First-principles data

compound; space group; system; functional; Ru solution enthalpy [eV]; heat of solution of ruthenium at its solubility limit [eV]; change in crystal volume on incorporating a single ruthenium impurity [Å³]
orthorhombic Hf₃CN₂; Immm, #71; isolated Ru impurity; r²SCAN; 2.24; 2.24; 1.8
rhombohedral Ta₄C₂N; R3̄m, #166; isolated Ru impurity; r²SCAN; 1.30; 1.56; -2.7
Ti4N; Cmmm; dilute Ru solute; r²SCAN; 0.16; 1.90; -5.2
Ti8CN4; P-4m2; dilute Ru solute; r²SCAN; 1.25; 2.56; -2.7
orthorhombic Ta₅Au; Cmmm, #65; isolated Ru impurity; r²SCAN; -1.38; -0.10; -3.5